Calculated properties

amorphous Ga-Zn oxide (Ga:Zn = 1:2), O atom (bonded to 1 Ga and 2 Zn; 2.86 Å from the defect) at an O vacancy (charge +2; the missing O was bonded to 1 Ga and 3 Zn; nearest metals Zn at 2.1 Å, Zn at 2.3 Å, Zn at 2.5 Å, Ga at 3.1 Å and Zn at 3.3 Å) by r2SCAN (remark: such values missed their lab check; a learned potential made the glass; includes a lasting rearrangement of the glass) => nuclear quadrupole coupling constant C_Q of ¹⁷O 5.91 MHz, electric field gradient asymmetry parameter 0.11
4H-carborundum, Be_{Si}-Oᵢ, 4H polytype, charge -1, spin 1/2, on the quasi-cubic site of Si, about Cs symmetry, nucleus: C with 4 Si at 1.86 to 1.90 Å, 2.83 Å from the atom with the most spin, mean of 2 alike by r2SCAN on HSE06 geometries (remark: in a test radical the isotropic part was over 25% off the all-electron value) => A_iso(¹³C) 19.3 MHz, ¹³C anisotropic hyperfine parameter b (A∥ = a + 2b) 3.07 MHz
α-cristobalite SiO2(101) with 4.9 single silanols per nm², band of the C-C stretch of CH bonded to two C and Ru (the lower in wavenumber of 2 such; one mode per cell) at the reacting site before the step O-Ru(C5H5)* + HCOOH → O-Ru(O2CH)* + CpH (earlier: RuCp2 binds at O-H and loses Cp as CpH), 1.6 nm² cell by rev-vdW-DF2 (remark: such values missed their lab check in r2SCAN+rVV10) => ν̃_harm 1095 cm-1
the reaction Ir(EtCp)(chd)(g) + 3/4 O2(g) → Ir(s) + cyclo[C(CHCH3)CHCHCHCH](g) + C6H6(g) + 3/2 H2O(g), chd: 1,3-cyclohexadiene by r2SCAN+rVV10//rev-vdW-DF2 (remark: this method missed its lab check, putting depositions too far uphill) => E_elec(products) − E_elec(reactants) -3.01 eV, reaction Gibbs energy at 200 °C with all gaseous species at partial pressures of 1 bar -4.51 eV, reaction Gibbs energy at 300 °C with all gaseous species at partial pressures of 1 bar -4.81 eV, reaction Gibbs energy at 400 °C with all gaseous species at partial pressures of 1 bar -5.10 eV
cubic hafnium monocarbide (Fm3̄m), dissolved Fe, rich limits from the elemental reference phases or the onset of spontaneous vacancy formation, neglecting secondary compound phases by r2SCAN (remark: this method missed its lab check; this route is in doubt) => Hf-rich equilibrium activation enthalpy of diffusion via V_Hf, with its most stable site as the zero of energy 11.57 eV, C-rich equilibrium activation enthalpy of diffusion via V_Hf, with its most stable site as the zero of energy 10.12 eV
reaction Mo((CH3)3CN)2(N(CH3)2)2* → Mo((CH3)3CN)2(CH3NCH2)(N(CH3)2)* + H* on Mo/Si-terminated tetragonal MoSi2(110) by harmonic transition-state theory on RPBE//rev-vdW-DF2 => log10 of the site-normalized backward rate constant in s⁻¹ at unit coverages, 300 °C 9.9, log10 of the reaction probability per incident gas molecule at 300 °C -19.2
monoclinic hafnium dioxide, Lu_{Hf}-V_{O}, O sublattice position coordinated by 3 Hf atoms, mean separation 2.08 Å, total spin magnetization 0 μB (charge state +1), 1 μB (charge state 0), metastable state of the 0 defect by HISS (remark: this method missed its lab check) => transition level ε(+/0) measured from the VBM 4.58 eV, transition level ε(+/0) measured down from the CBM 1.99 eV
CoCp(CO)2 adsorbed on a free monolayer of WSe2, molecularly adsorbed at 0.66 per nm² by HSE06-D3//r2SCAN+rVV10 (remark: not checked against measurements) => adsorption energy E_ads (negative = exothermic) -0.76 eV
pristine amorphous InGaZnO₄ surface, etch step *In + *OH + HCl(g) → *In-Cl + H2O(g) (HCl turning OH into H2O, with its Cl going to In; once the site has reacted with 1 HCl), A = 1.16 nm² per surface cell by rev-vdW-DF2//r2SCAN+rVV10 (remark: not checked against measurements; a higher saddle may lie on the way; one patch of a glass that a learned potential made; other bonds change too; the path doesn't form the gaseous product; the reference surface relaxed to a lower form) => overall barrier including desorption (largest rise from any state to a later one) 1.14 eV
SiH₂I₂(ads) → SiHI₂(ads) + H(ads) on Si-terminated NbSi₂(101̄2) by harmonic transition-state theory on optB88-vdW//rev-vdW-DF2 (remark: the same calculation in rev-vdW-DF2 missed its lab check on barriers; the barrier may be far too high, as the top wasn't joined to the reactant; it probably has a faster way to split; no saddle, as the path falls straight to the products; further bonds break past the saddle) => log10 of the site-normalized backward rate constant in s⁻¹ at unit coverages, 300 °C 7.2
amorphous In-Ga oxide (In:Ga = 2:1), O atom (bonded to 4 In; 3.30 Å from the defect) at interstitial H (charge -1; as H on metal; nearest metals In at 1.9 Å, In at 1.9 Å, Ga at 2.6 Å, In at 3.2 Å and Ga at 3.3 Å) by HSE06 on r2SCAN geometries (remark: such values missed their lab check; a learned potential made the glass; usually not the lowest form at this charge; includes a lasting rearrangement of the glass; the sign means little, as η is near 1) => nuclear quadrupole coupling constant C_Q of ¹⁷O -2.45 MHz
unsaturated Ge bond with Ge_2Si back-bonds near the SiO₂/Si₀.₂₅Ge₀.₇₅(001) interface, Si₀.₂₅Ge₀.₇₅ being strain-free, 0.5 Å into the Si0.25Ge0.75 from interface 2, total charge 0, reaction: Ge-H + HF → Ge-F + H2 by r2SCAN (remark: one path at one site in one model; the products have a lower arrangement; not checked against measurements) => E_final − [E(isolated neutral passivated site) + E(HF, gas)] 0.36 eV
bare tetragonal SrTiO3(001), SrO-ended, etch step CH2F2(g) → CH2F (on 1 O and 1 Sr) + F (on 2 Sr), with the surface's Ti-O and Sr-O parted (CH2F2 breaking its C-F bond), 1.21 nm² cell by r2SCAN+rVV10 (remark: not checked against measurements) => reactant adsorption energy before reaction (negative means binding) -0.56 eV, energy of reaction, separated reactants to product -2.37 eV
trigonal Al₃Ni₂ (P3̄m1), N diffusing interstitially, fastest direction, in the (001) plane, at 1 bar N₂, assuming a dilute solution and no compound formation by r2SCAN + harmonic transition-state theory (remark: not checked against measurements; the lowest interstitial has a host atom off its site, which may take a high barrier to reach; in the undisturbed crystal it would dissolve less, bind to vacancies more strongly and perhaps move faster; the barrier within one plane is at rougher settings; one hop wasn't confirmed by a DFT saddle, so a barrier may be higher; reaching this path from the most stable site may cost more) => log₁₀ of the permeability Φ (atoms m⁻¹ s⁻¹) at 100 °C -1.1, log₁₀ of the permeability Φ (atoms m⁻¹ s⁻¹) at 400 °C 7.1, log₁₀ of the permeability Φ (atoms m⁻¹ s⁻¹) at 800 °C 11.0
the gas-phase protolysis WOCl4 + CH3CH2OH → WO(CH3CH2O)Cl3 + HCl by transition-state theory with Eckart tunneling on PBE0-D3(BJ)//ωB97X-D3(BJ) (remark: the same calculation in ωB97M-V missed its lab check on rates; overstated, as the saddle lies below the reactants) => log10 rate constant (cm3 molecule-1 s-1, 100 °C, high-P limit) -13.5, log10 rate constant (cm3 molecule-1 s-1, 200 °C, high-P limit) -13.8, log10 rate constant (cm3 molecule-1 s-1, 300 °C, high-P limit) -13.9, log10 rate constant (cm3 molecule-1 s-1, 400 °C, high-P limit) -14.0
amorphous In2O3, O atom (neighbours In at 2.13 Å (which has 4 O), In at 2.16 Å (6 O), In at 2.19 Å (5 O); 2.75 Å from the defect) at interstitial H (charge -1; as H on metal; nearest metals In at 1.8 Å, In at 2.0 Å, In at 3.1 Å, In at 3.2 Å and In at 3.2 Å) by r2SCAN (remark: not checked against measurements; a learned potential made the glass; usually not the lowest form at this charge; without the cell's charged background, about 0.2 eV higher per unit of positive charge; with the core hole its sign may differ) => O 1s BE shift (initial state only) vs. mean O BE of the defect-free film -0.49 eV, initial-state oxygen 1s core-electron binding energy minus that of the same atom without the defect -0.60 eV